Calculated properties

| Formula | Space group | Case | Method | Remark | Result |
|---|---|---|---|---|---|
| ZnSiO3 | R32, no. 155 | -0.5% biaxial strain in the (0001) plane | DFT-PBEsol | - | electron band mass 0.32 m_0 |
| HfMnRhNi | F-43m, no. 216 | - | OFR2 | - | E_form -0.44 eV/atom |
| MnPt2Sb | I4/mmm, no. 139 | - | DFT-PBEsol | - | density of electronic states g(E) within roughly 0.2 eV on either side of the Fermi level 0.562 states/eV per atom; average band velocity magnitude at E_F 4.578 10⁵ m/s; electron spin polarization in an energy window around E_F -17.43 %; G_VRH 34.68 GPa; VRH Young's modulus 97.35 GPa; elastic stiffness coefficient c11 200.4 GPa |
| AlWTiHf2N5 | Imm2, no. 44 | -2% uniaxial strain along [010] | PET-OMat-S (machine-learned potential) | - | mean atomic volume 10.3 Å³ per atom |
| MnSe5F | P1, no. 1 | - | PBEsol+DMFT | - | largest paramagnetic-state d-shell local moment at long times 4.606 μB; highest instantaneous on-site magnetic moment of the d electrons 4.642 μB |
| Ti3Ru2Ga3 | P-62m | - | MS1 | doubtful: it includes the strain energy of another functional's geometry | E_form -0.55 eV/atom |
| C6H2Br2N2O | P212121 | at 1 GPa | rVV10 | doubtful: two programs disagree under rVV10 | hole effective mass (harmonic mean over directions) 6.843 m_0 |
| ZrPo | P63/mmc | - | DFT-PBEsol | without LO-TO splitting | highest phonon wavenumber at q = 0 (without LO–TO splitting) 182 cm-1 |
| ordered Li0.5Na0.5TaSe3 | Amm2, no. 38 | - | DFT-r2SCAN | - | mean atomic volume 34.4 Å³ per atom |
| Ta2V3W | R-3m, no. 166 | +2% biaxial strain in the (11-20) plane | LDA (VWN) | doubtful: the average over energy may be far from the value at the Fermi level itself, and can even change the other way | density of electronic states g(E) within roughly 0.2 eV on either side of the Fermi level 0.577 states/eV per atom |
| WRh | Pmma, no. 51 | - | r²SCAN+SOC | - | mean atomic volume 14.6 Å³ per atom |
| ordered Pb3Zn2SeTe0.5S3.5 | Pm, no. 6 | - | DFT-PBEsol | - | hole effective mass (harmonic mean over directions) 0.558 m_0 |